* CHCHCHCCH(ads) → CHCHCH(ads) + CHC(ads) on RuAl(100) with Al termination: harmonic transition-state theory on r2SCAN+rVV10//rev-vdW-DF2 (remark: the same calculation in rev-vdW-DF2 missed its lab check on barriers) log₁₀ of the forward rate constant kf (s⁻¹) at 200 °C -2.5, log₁₀ of the forward rate constant kf (s⁻¹) at 300 °C 0.4, log₁₀ of the forward rate constant kf (s⁻¹) at 400 °C 2.4, log10 kb (s⁻¹ per site, unit coverages) at 300 °C 5.6
* C6* (chain) → 2 CCC* on Ir(111), chain-C6: a chain of bare carbon atoms: harmonic transition-state theory on RPBE//rev-vdW-DF2 log₁₀ of the forward rate constant kf (s⁻¹) at 200 °C -11.4, log₁₀ of the forward rate constant kf (s⁻¹) at 300 °C -7.2, log₁₀ of the forward rate constant kf (s⁻¹) at 400 °C -4.2, log10 kb (s⁻¹ per site, unit coverages) at 300 °C 1.0
* the reaction CH3CC* → CH2CC* + H* on Si-terminated hexagonal MoSi2(10-11): harmonic transition-state theory on RPBE//rev-vdW-DF2 log₁₀ of the forward rate constant kf (s⁻¹) at 200 °C -1.8, log₁₀ of the forward rate constant kf (s⁻¹) at 300 °C 0.8, log₁₀ of the forward rate constant kf (s⁻¹) at 400 °C 2.6, log10 kb (s⁻¹ per site, unit coverages) at 300 °C 5.3
* C2H5(ads) → CH3(ads) + CH2(ads) on CoSi2(111) with Si termination: harmonic transition-state theory on RPBE//rev-vdW-DF2 log₁₀ of the forward rate constant kf (s⁻¹) at 200 °C -6.2, log₁₀ of the forward rate constant kf (s⁻¹) at 300 °C -3.0, log₁₀ of the forward rate constant kf (s⁻¹) at 400 °C -0.6, log10 kb (s⁻¹ per site, unit coverages) at 300 °C -1.0